- monoclinic ordered Sn0.5Ge0.5As in Cm: r2SCAN+rVV10 (remark: doubtful: it includes the strain energy of another functional's geometry) mixing enthalpy with respect to C2/m GeAs and C2/m SnAs 16.35 meV per atom
- MgAgCl3 in R-3, +3% biaxial strain in the (0001) plane: r2SCAN (remark: doubtful: the cell's symmetry or starting geometry may have kept it from a lower structure) nearest-neighbor distance averaged over all atoms 2.530 angstrom, distance from chlorine to the closest atom in its first coordination shell 2.529 angstrom, longest Cl bond length in the first coordination shell 2.537 angstrom
- hexagonal KBC in P63/mmc: LDA elastic stiffness c44 53.13 GPa, Poisson's ratio (Hill) 0.188, polycrystalline longitudinal sound velocity 9.334 km s⁻¹, transverse sound velocity vt of the polycrystalline aggregate 5.785 km s⁻¹, θD^el 854.9 K
- tetragonal BaIn4GeSi2 in P4/mmm, lattice parameters set to BaMg4GeSi2 values: PBEsol nearest-neighbor distance averaged over all atoms 2.731 angstrom, average nearest-neighbor distance at the 4-coordinate In site 2.780 angstrom